Formula, Space group, Functional, Result
rhombohedral ZrAu4Al3, R-3m, r²SCAN, imaginary part of the interband dielectric function at 3 eV 14; imaginary part of the interband dielectric function at 5 eV 5.4
cubic Y4PtIn, F-43m, r²SCAN, imaginary part of the interband dielectric function at 3 eV 9.3; imaginary part of the interband dielectric function at 5 eV 7.5
hexagonal CaMnGe3, P6_3/mmc, r²SCAN, imaginary part of the interband dielectric function at 0.5 eV 13; imaginary part of the interband dielectric function at 0.75 eV 16; imaginary part of the interband dielectric function at 1 eV 24; imaginary part of the interband dielectric function at 1.25 eV 33; imaginary part of the interband dielectric function at 1.5 eV 31; imaginary part of the interband dielectric function at 2 eV 26
Y3ZnTe2, Immm, r²SCAN+rVV10, imaginary part of the interband dielectric function at 3 eV 7.8; imaginary part of the interband dielectric function at 5 eV 6.3